Calculated properties

When the (1 1 0) Ba$_2$S$_3$ surface [I4$_1$md, No. 109] (8.6 Å film) is calculated with r2SCAN+D3(BJ) (remark: doubtful: it includes the strain energy of another functional's geometry), the surface energy is 0.56 J/m2.
We ran PBE on the (0 0 1) B1 InAs surface (17.3 Å film) and found that its surface energy is 0.30 J/m2. Experimentally, InAs (F-43m) has a surface energy of 0.43 J/m² (single crystal, (110) face, indentation).